| Compound | Symmetry | System | Theory | Calculated minimum direct energy gap [eV] | E_strain [meV atom⁻¹] | Uniaxial tensile stress (negative in compression) [GPa] |
|---|---|---|---|---|---|---|
| HgMg2Se8Zn5 | P3m1, trigonal | -1.5% uniaxial strain parallel to [11-20] | HSE | 1.467 | 1.142 | -0.990 |